Calculated properties

* Y0.6Ge0.4O1.7/4H-SiC interface: DFT (r2SCAN) (remark: a learned potential made the glass) dielectric film density 4.71 g cm⁻³, insulator ε∞ 3.37